DFT results

When the mean spectrum of 8 random O atoms in amorphous In-Ga-Zn oxide (In:Ga:Zn = 1:1:4) (defect-free, quenched sample 3, 1 eV broadening, energy scale calibrated to ZnO's measured peak) is calculated with LAK with a full core hole on r2SCAN geometries (remark: not checked against measurements; a learned potential made the glass), the peak photoabsorption cross section in the single-peaked O K-edge spectrum is 0.99 Mb.

We ran r2SCAN on a free-standing 4.05 nm thick (110) film of NiAl [Pm-3m] (20 atomic layers, 300 K, current along [001]) (remark: not checked against measurements) and found that its ballistic conductance per unit width G/W is 48.1 G₀/nm, its ballistic conductance per unit cross-sectional area is 0.920 ×10¹⁵ S/m², its ballistic conductance per area normalized to the bulk value is 0.932 and its conductivity relative to bulk at the same constant relaxation time is 0.820.

When a Si vacancy with added 4 H near the interface of SiO2 on Si(001) (model 3) (3.4 Å from interface 1 on the Si side) is calculated with HSE06 (remark: one site in one model; a nearby site is lower; a lower state of another sort isn't counted; includes a wider rearrangement of the stack; not checked against measurements), the total energy gain from adding 4 free H atoms, charge state 0 throughout is 11.82 eV, the binding energy (positive if bound) relative to 4 free H atoms (Fermi level at the VBM of Si) is 11.82 eV and the binding energy (positive if bound) relative to 4 free H atoms (Fermi level at mid-gap of Si) is 11.82 eV.

We ran rev-vdW-DF2 on substitutional C at the Si site 5.1 Å below the Si/Ti-terminated Ti5Si3(0001) surface and found that its C z-coordinate relative to the top atoms of the clean slab (positive towards vacuum) is -5.20 Å, its C displacement from the ideal lattice site is 0.25 Å, its C–Ti NN distance is 2.26 Å, its C Bader charge is -1.82 e and its maximal displacement magnitude among host atoms is 0.22 Å.

We ran TASK on r2SCAN geometries on the (0001) I2 intrinsic stacking fault in ZnO [P63mc] (ε_zz = +3% (z ∥ plane normal), enthalpy at the corresponding fixed σ_zz, repeat distance 48 Å) (remark: not checked against measurements) and found that its calculated band gap of the perfect crystal is 2.152 eV.

We ran PBE0-D3(BJ)/SMD//B3LYP-D4 with no outer waters on the aqueous equilibrium [Sr(H2O)9]²⁺ + SO4²⁻ ⇌ [Sr(SO4)(H2O)7] + 2 H2O (ligand, in any protonation state: sulfate) (remark: the same calculation in ωB97M-V/SMD missed its lab check; the method's mean absolute error on like measurements is 8.8 log units) and found that its log₁₀ K_bind (25 °C) is 8.0.

We ran DD-PBE0 on N on O's site in amorphous In-Ga-Zn oxide (In:Ga:Zn = 1:3:2) (at an O site originally bonded to Ga at 1.87 Å, In at 2.07 Å, In at 2.07 Å) (remark: a learned potential made the glass; not checked against measurements, and a related check on crystals missed; a single hole may be bound too weakly; one site in one model) and found that its effective correlation energy U is 1.49 eV.

When gaseous Hf(NMe2)(OH)2⁺ (cation of: (dimethylamido)dihydroxohafnium) is calculated with ωB97M-V//ωB97X-D3(BJ), the GS spin multiplicity is 1.

When the reaction Ru(tmm)(CO)3 → C7H5O3Ru* + H* (by C-H scission; Ru(tmm)(CO)3 = tricarbonyl(trimethylenemethane)ruthenium) at a full inhibitor layer of trimethoxy(propyl)silane (bound by Si(nPr)(OMe)3 → SiC6H15O3* + ½ H2; 1.9 per nm²) on clean (0001) surface of ruthenium (supercell area of 1.57 nm²) is calculated with rev-vdW-DF2//r2SCAN+rVV10 (remark: not checked against measurements; the inhibitors move aside, over an unknown barrier), the reaction energy from the separated reactants to the adsorbed products is -0.14 eV.

When the reaction S(g) → S(surface) on Ir(111) slab, initially bare, with S surface coverage of 15.7 atoms per square nanometre (cell area 0.76 nm²) is calculated with rev-vdW-DF2//r2SCAN+rVV10 (remark: r2SCAN+rVV10 missed its lab check; a rebuilt layer, which a real surface needn't reach), the mean energy change of the reaction on going from zero to this coverage is -3.95 eV.

When the Σ99 (771)[1-10] symmetric tilt grain boundary in diamond-cubic Ge is calculated with r2SCAN (remark: not checked against measurements; a lower structure may exist; may depend on the cell's size), the specific grain boundary energy is 0.423 J m-2 and the excess volume normalized by grain boundary area is 0.03 Å.

We ran rev-vdW-DF2 on SiMe3(NHSiMe3) adsorbed on bare W(110) (coverage 0.88 per nm², intact) (remark: at best metastable, as a reacted form is lower in r2SCAN+rVV10) and found that its shortest bond from adsorbate H to surface W is 2.17 Å.

When the aqueous cleavage of the Zr-O bond of Zr(OH)2F-OZr(OH)3 (a cluster model of ZrO2) by HF2⁻ (3 further explicit waters, etchant at 1 mol/L, a path on which the metal first binds the new group) is calculated with ωB97M-V/SMD//B3LYP-D4 (remark: this method missed its lab check; the metal has fewer neighbors than in many solids, so may react far more easily than its film; the metal may hold too few waters; ωB97M-V's barriers on metals are below measured ones; forms with a further bridge, which can be much lower, were left out), the gas-phase ΔE_el part of the activation Gibbs energy at 25 °C is 46.7 kJ/mol, the implicit solvation term in ΔG‡ (25 °C) is 10.2 kJ/mol, the ΔZPVE term in ΔG‡ (25 °C) is 0.1 kJ/mol, the thermal enthalpy contribution to the Gibbs free energy of activation at 25 °C is -0.7 kJ/mol and the entropy correction (-TΔS) to the Gibbs activation energy at 25 °C is 0.9 kJ/mol.

We ran ωB97M-V//r2SCAN+rVV10 on the etch step HBr(g) → Br (on 1 In) + H (on 1 As) (HBr splitting its H-Br bond, starting over In and As) on clean InAs(110) surface (cell area 1.57 nm²) (remark: not checked against measurements) and found that its initial-state adsorption energy E_ads (negative values indicate binding) is -0.41 eV and its E(product) − E(separated reactants) is -1.48 eV.

When the gas-phase dissociative electron attachment e⁻ + SiMe3(CF3) → SiMe2(CF3) + CH3⁻ is calculated with r2SCAN-D4//ωB97X-D3(BJ) (remark: not checked against measurements), the thermochemical threshold at 0 K is 3.82 eV.

We ran LDA on Mg-doped wurtzite ZnO with Mg on 25% of cation sites, confined to alternate (0001) planes (monodomain state, Zn36Mg12O48 cell at its equilibrium lattice parameters) (remark: not checked against measurements) and found that its stiffness matrix element C11 is 216 GPa, its stiffness matrix element C12 is 131 GPa, its stiffness matrix element C13 is 116 GPa, its stiffness matrix element C33 is 214 GPa and its stiffness matrix element C44 is 40 GPa.